DFT results

Calculations on randomly placed Al atoms on Os sites in OsAl in Pm-3m (6.1 per 100 lattice sites, or 12% of the Os sites) with LDA on PBEsol geometries yield a density of states at the Fermi level of 0.55 states/(eV atom).
With DFT (PBEsol), we obtain for Zn-doped wurtzite BeO with Zn on 33.3% of cation sites (relaxed lattice parameters and positions (zero stress), one Be32Zn16O48 SQS, no configurational averaging) (remark: not checked against measurements) a k_t^2 of 1.6 %.